crystal & space group & method & result \\
\hline
RaCd$_{2}$As$_{2}$ & Pnma, No. 62 & HSE & calculated minimum direct band gap 0.51 eV \\
Ba$_{2}$Fe$_{2}$O$_{5}$ & Imma, No. 74 & r²SCAN & calculated band gap 1.53 eV \\